When wurtzite-type AlN with scandium substituted on 29.2% of the cation sites (fully relaxed, one Al34Sc14N48 SQS, uniform switching through the layered hexagonal (P6_3/mmc) structure) is calculated with r2SCAN+rVV10, the transition-state cell volume normalized per cation site is 21.67 Å³, the c/a ratio at the saddle point is 1.293 and the theoretical band-gap energy (at the transition state) is 2.08 eV.
We ran r2SCAN+rVV10 on cubic rocksalt (B1) Al0.83Sc0.17N with 4.17% gadolinium substitution on the cation sublattice (zero external stress, random alloy modelled by one Al38Sc8Gd2N48 SQS) and found that its volume per cation is 18.30 Å³.
We ran r2SCAN+rVV10 on Ce-doped Pbcn HfO2 (12.5 cat.% Ce) (zero external stress, random alloy modelled by one Hf28Ce4O64 SQS) and found that its volume per cation is 36.86 Å³.
We ran r2SCAN+rVV10 on Hf0.5Zr0.5O2 in the polar orthorhombic phase (space group Pca2_1, No. 29) with uncompensated V_O on 1.56% of O sites ((111) film, +2% biaxial strain, one Hf16Zr16O63 SQS) and found that its volume per cation is 34.23 Å³, its ⟨δ_polar⟩ of the anions from fluorite sites is 0.275 Å and its mean of the two in-plane normal stresses (positive in tension) is 6.9 GPa.
When wurtzite-type GaN with ytterbium substituted on 8.33% of the cation sites (fully relaxed, one Ga44Yb4N48 SQS, uniform switching through the layered hexagonal (P6_3/mmc) structure) is calculated with r2SCAN+rVV10 (remark: 4f levels left out), the transition-state cell volume normalized per cation site is 22.90 Å³, the c/a ratio at the saddle point is 1.398 and the theoretical band-gap energy (at the transition state) is 1.79 eV.
When wurtzite GaN with Y on 8.33% of the cation sites (stress-free, one quasi-random Ga44Y4N48 cell, lowest unconstrained path found for polarization reversal in 48 formula units) is calculated with r2SCAN+rVV10, the transition-state cell volume normalized per cation site is 24.15 Å³, the c/a ratio at the saddle point is 1.643 and the theoretical band-gap energy (at the transition state) is 2.14 eV.
We ran r2SCAN+rVV10 on ZB GaN containing 33.3% dysprosium (cation basis) (zero external stress, random alloy modelled by one Ga32Dy16N48 SQS) and found that its volume per cation is 26.58 Å³.
When wurtzite-type AlN with scandium substituted on 8.33% of the cation sites ((0001) layer, +2% biaxial strain, one quasi-random Al44Sc4N48 structure, lowest polarization-inversion path found with no constraint on the path, 48 formula units) is calculated with r2SCAN+rVV10, the transition-state cell volume normalized per cation site is 22.01 Å³, the c/a ratio at the saddle point is 1.544 and the theoretical band-gap energy (at the transition state) is 3.95 eV.